According to r2SCAN+rVV10 on rescaled PBEsol geometries, the (13 11 -1) surface of Ir [Fm-3m] (unreconstructed, vicinal to (110)) (remark: not checked against measurements) has a work function φ of 5.0 eV.